| formula | symmetry | system | theory | result |
|---|---|---|---|---|
| NbRuCo2 | Pmm2 | +0.5% uniaxial strain along [100] | GGA-PBEsol | unit-cell parameter a 3.703 angstrom; b-axis length 3.678 angstrom; unit-cell parameter c 11.01 angstrom; mass per unit volume 10.36 g/cm^3; avg. NN distance r_NN 2.574 angstrom; minimum first-shell distance around Nb 2.535 angstrom |
| NiPt3Si4 | I4mm, #107 | - | GGA-PBE | unit-cell parameter a 4.791 angstrom; unit-cell parameter c 9.843 angstrom; mass per unit volume 11.12 g/cm^3; avg. NN distance r_NN 2.407 angstrom |
| WSeTe | P-3m1, #164 | - | PBE+D3(BJ) | unit-cell parameter a 3.388 angstrom; unit-cell parameter c 13.28 angstrom; mass per unit volume 9.824 g/cm^3; avg. NN distance r_NN 2.604 angstrom |
| BaSrZr2O6 | Pmm2, #25 | under uniaxial strain of -1.2% in the [001] direction | LDA | unit-cell parameter a 4.134 angstrom; b-axis length 8.265 angstrom; unit-cell parameter c 4.096 angstrom; mass per unit volume 5.973 g/cm^3 |